With hybrid DFT (HSE06), we obtain for the point defect Co_Mg in B1 MgO (charge -1, spin 1, about Oh symmetry, nucleus: Co with 6 O at 2.21 Å, part of the defect and with the most spin) (remark: transition-metal guests' couplings missed their lab check; the orbital term is left out, and may be large) an A_iso(⁵⁹Co) of -187 MHz and an axial part (A_∥ − A_iso)/2 of the ⁵⁹Co hyperfine coupling of 0.00 MHz.